RbAu(SO4)2 (P-1) / r²SCAN / shear modulus: 11.9 GPa / Young's modulus: 30.5 GPa / Poisson ratio: 0.28 / density: 4.43 g/cm³ / hydrostatic bulk modulus: 20.6 GPa / universal anisotropy index: 1.7
Hf1 Se4 V1 (C2/m, No. 12) / r2SCAN+rVV10 / electrons per atom (filled shells, Hf 5d): 2.8 / electrons per atom (filled shells, V 3d): 3.7 / band centre from the Fermi level (filled shells, V 3d): -2.06 eV / electrons per atom (filled shells, Se 4p): 4.4 / band centre from the Fermi level (filled shells, Se 4p): -2.68 eV
In4 Ru1 Sc5 (P4/mmm, No. 123) / r²SCAN / elastic constant (C11): 127 GPa / elastic constant (C12): 47.0 GPa / elastic constant (C13): 75.3 GPa / elastic constant (C33): 79.7 GPa / elastic constant (C44): 63.1 GPa / elastic constant (C66): 51.3 GPa
Ir1 Ni9 Ti2 (C2/m, No. 12) / r²SCAN / field gradient Vzz (Ti): -0.31 ×10²¹ V/m² / field gradient's asymmetry (Ti): 0.58 / quadrupole coupling size (Ti): 1.88 MHz / highest NQR line (Ti): 0.389 MHz
Ag1 Au1 Mg4 Rh2 (R-3m, No. 166) / r²SCAN / absorption of a small sphere in water (400 to 700 nm): 23 μm²/μm³ / absorption of a small sphere in water (700 to 1350 nm): 5.0 μm²/μm³
kesterite Cu<sub>2</sub>BeSnSe<sub>4</sub> / r²SCAN / elastic constant (C16): 0.6 GPa
Pb2ScUS6 (P21/c) / r2SCAN shifted to the HSE06 gap / theoretical onset above band gap: 0.26 eV / onset of direct absorption at 10 per μm: 2.43 eV / direct absorption at 589 nm: 0.54 per μm / efficiency of an ideal solar cell 0.5 μm thick by direct absorption: 17.4 %
BaNiZrS3 (Cmcm) / r²SCAN / wavelength (dip in reflectance): 400 nm / reflectance (dip in reflectance): 23 %
Hf1 K2 Np1 O6 (Fm-3m, No. 225) / r2SCAN+U / highest NQR line (O): 0.572 MHz
As2 C2 Mn1 Ti3 (P3m1, No. 156) / r2SCAN+SOC / magnetic anisotropy constant: -0.39 MJ/m³ / magnetic anisotropy energy: -0.25 meV per magnetic atom / spin magnetisation: 0.23 T
Ir3Te4Se2 (C2/m) / r²SCAN / width of hyperbolic range: 0.12 eV / mean interband ε2 from 800 to 2500 nm: 13
Ba2 Pd2 Zn1 (Immm, No. 71) / r²SCAN / field gradient Vzz (Ba): 7.90 ×10²¹ V/m² / field gradient's asymmetry (Ba): 0.70 / quadrupole coupling size (Ba): 45.1 MHz / highest NQR line (Ba): 24.3 MHz / field gradient Vzz (Pd): 10.5 ×10²¹ V/m² / field gradient's asymmetry (Pd): 0.70
H2 I2 Sn1 (C2/m, No. 12) / r2SCAN+rVV10 / nearest neighbours (H–H): 0.75 Å / nearest neighbours (Sn–I): 2.89 Å
Cs1 Ga1 O4 Ti1 (Cm, No. 8) / r²SCAN / quadrupole coupling size (Ti): 14.0 MHz / highest NQR line (Ti): 2.97 MHz
Ag4 Sr2 Zn1 (P2<sub>1</sub>/m, No. 11) / r²SCAN / nearest neighbours (Ag–Zn): 2.64 Å / nearest neighbours (Sr–Ag): 3.15 Å
hexagonal La(OH)<sub>3</sub> / r2SCAN shifted to the HSE06 gap / onset of direct absorption at 1 per μm: 5.46 eV / theoretical onset above band gap: 0.05 eV / onset of direct absorption at 10 per μm: 6.81 eV / direct absorption at 589 nm: 0.00 per μm / efficiency of an ideal solar cell 0.5 μm thick by direct absorption: 0.0 %
Na3AsS3 (P213) / r2SCAN shifted to the HSE06 gap / refractive index at long wavelengths: 2.13 / electronic permittivity: 4.54 / refractive index at 589 nm: 2.24 / Abbe number: 13 / onset of direct absorption at 1 per μm: 3.52 eV / theoretical onset above band gap: 0.09 eV
Mg1 O4 Zn1 Zr1 (Imma, No. 74) / r²SCAN / mean Bader charge (Mg): 1.75 e / mean Bader charge (Zn): 1.34 e / mean Bader charge (Zr): 2.63 e / mean Bader charge (O): -1.43 e
Al2 Fe2 Ir1 Pt1 Ti2 (P-4m2, No. 115) / r²SCAN / states at the Fermi level: 0.23 per eV per atom
Ru5 W1 (P-62m, No. 189) / r²SCAN / theoretical band gap with spin-orbit coupling: 0.00 eV
TlPdAuCl6 (Cm) / HSE06 / theoretical band gap: 1.4 eV
Hf2ZrPd3 (P4/mmm) / r²SCAN / volume: 18 Å³ per atom
Mg1 Mn6 Sn6 (P6/mmm, No. 191) / r²SCAN / log moment slope with log volume: 0.82 / hydrostatic bulk modulus: 61.6 GPa
Ga1 Mn2 Se4 (Fd-3m, No. 227) / r²SCAN / permittivity at 633 nm (ε1): 5.2 / permittivity at 633 nm (ε2): 2.6
Ca2 Lu1 Se3 (P-3m1, No. 164) / r²SCAN / quadrupole coupling size (Lu): 5.70 MHz / highest NQR line (Lu): 1.22 MHz
Ag1 S3 Sn1 Y1 (P2<sub>1</sub>/m, No. 11) / r²SCAN / hole mass (along b): 0.50 m_e / hole mass (at 17° from the normal to the bc plane): 1.1 m_e / hole mass (at 17° from c): 1.3 m_e
C<sub>20</sub>H<sub>28</sub>NiS<sub>6</sub> (P-1, No. 2) / r2SCAN+SOC / valence spin splitting: 0.00 meV / valence spin splitting coefficient α: 0.00 eV Å / conduction spin splitting: 0.00 meV / conduction spin splitting coefficient α: 0.00 eV Å
Fe2 Pa1 Sc2 (Immm, No. 71) / r²SCAN / formation energy: 0.0 eV per atom
Mo5 Nb6 Zn1 (Immm, No. 71) / r²SCAN / resistivity times mean free path along worst axis: 13.8 ×10⁻¹⁶ Ω m²
Cu1 Ni3 Sc2 (P6<sub>3</sub>/mmc, No. 194) / r²SCAN / plasma frequency: 3.23 eV / rms Fermi velocity: 3.26 ×10⁵ m/s / resistivity times mean free path: 16.4 ×10⁻¹⁶ Ω m² / lowest plasma frequency: 2.64 eV / highest plasma frequency: 4.16 eV / resistivity times mean free path along best axis: 10.1 ×10⁻¹⁶ Ω m²
Ba2Cu2FeF12 (P-1) / r2SCAN+U / bulk over shear modulus: 2.26 / longitudinal sound speed: 4.52 km/s / transverse sound speed: 2.39 km/s / mean sound speed: 2.67 km/s / Debye temperature: 335 K / minimum lattice thermal conductivity: 0.92 W/(m K)
CsK(NO3)2 (C2/c) / r2SCAN shifted to the HSE06 gap / onset of direct absorption at 1 per μm: 5.71 eV / theoretical onset above band gap: 0.50 eV / onset of direct absorption at 10 per μm: 6.68 eV / direct absorption at 589 nm: 0.00 per μm / efficiency of an ideal solar cell 0.5 μm thick by direct absorption: 0.0 %